Bi3Se4 (R-3m) by HSE06, intrinsic part, bands filled at 300 K → spin Hall conductivity σSH from the HSE06 hybrid functional 193 ħ/e S/cm, HSE06 intrinsic SHC for a spin current polarized along its flow direction 102 ħ/e S/cm
Ta2Si (I4/mcm) by HSE06, intrinsic part, bands filled at 300 K → spin Hall conductivity σSH from the HSE06 hybrid functional -1412 ħ/e S/cm, HSE06 intrinsic SHC for a spin current polarized along its flow direction 47 ħ/e S/cm
Nb2CS2 (R-3m) by HSE06, intrinsic part, bands filled at 300 K → spin Hall conductivity σSH from the HSE06 hybrid functional -69 ħ/e S/cm, HSE06 intrinsic SHC for a spin current polarized along its flow direction 34 ħ/e S/cm
CuSrP (P63/mmc) by HSE06, intrinsic part, bands filled at 300 K → spin Hall conductivity σSH from the HSE06 hybrid functional 0 ħ/e S/cm, HSE06 intrinsic SHC for a spin current polarized along its flow direction 0 ħ/e S/cm
Ir5Ta3 (Cmmm) by HSE06, intrinsic part, bands filled at 300 K (remark: without its moments) → spin Hall conductivity σSH from the HSE06 hybrid functional 242 ħ/e S/cm, HSE06 intrinsic SHC for a spin current polarized along its flow direction 55 ħ/e S/cm